## BaTi2O5 (BT2) [C2]
r2SCAN shifted to the HSE06 gap results
refractive index extrapolated to infinite wavelength: 2.15
ε∞: 4.64
optical constant n at 589 nm: 2.22
double refraction at long wavelengths: 0.015
birefringence at 589 nm: 0.010
Abbe number (νd): 25